Pt3Si2 (Cmcm, No. 63) / r²SCAN-L / density of states within about 0.4 eV of the Fermi energy: 0.325 states/eV per atom
NbW3Ti2C3 (P3m1, No. 156) / DFT-PBEsol (remark: without LO-TO splitting) / ω_max(Γ): 679 cm-1
TiCu3 (P4/mmm, No. 123) / vdW-DF-cx (remark: doubtful) / computed energy gap: 0.00 eV
BaIr2Sb2 (I4/mmm, No. 139) / DFT (r2SCAN) / C33: 80.59 GPa / C44: 29.01 GPa / Voigt-Reuss-Hill Poisson ratio ν_VRH: 0.294 / longitudinal wave velocity of the polycrystalline aggregate: 3.474 km/s / vt (polycrystal): 1.877 km/s / Debye temperature from elastic wave velocities: 213.3 K
CaInAlCl2F4 (C2, No. 5) / DFT (LDA) / effective mass of electrons: 1.40 m0
CaOsRuO6 (P312) / GW (G0W0@r²SCAN) / computed energy gap: 0.44 eV
Ba4Zr3PbO12 (Im-3m) / DFT-PBEsol (remark: without LO-TO splitting) / ω_max(Γ): 759 cm-1
TiZnBi (I4/mmm, No. 139), sheared by +5.4% between the [110] and [001] axes / DFT (r2SCAN) / frequency of the lowest Γ-point optical mode (negative values denote imaginary frequencies): 67.57 cm-1
CdLa3Y2 (P4/mmm, No. 123) / DFT (r2SCAN) / bulk modulus: 35 GPa
CsLaO2 (R3m, No. 160) / DFT (r2SCAN) / computed energy gap: 3.46 eV
BaSbAs (P3m1) / DFT-PBEsol / frequency of the lowest Γ-point optical mode (negative values denote imaginary frequencies): 77.52 cm-1
GeSi2 (Imm2, No. 44) / DFT (r2SCAN) / frequency of the lowest Γ-point optical mode (negative values denote imaginary frequencies): 111.4 cm-1 / lattice thermal conductivity (κxx + κyy + κzz)/3 at 300 K: 78.08 W/mK / directionally averaged lattice thermal conductivity at 300 K without isotope scattering: 87.85 W/mK